Simulation summary

* bare (111)-oriented rhodium surface, C atom (in CH; bonded to H, and to 3 Rh of the surface) of reacted CH2 (split into CH (on Rh) and H (on Rh)), surface coverage 1.01 nm⁻²: RPBE ΔSCF on r2SCAN+rVV10 geometries (remark: other products may be lower) C 1s core-level binding energy (CLBE, Fermi-level reference, aligned to one measured peak) 283.46 eV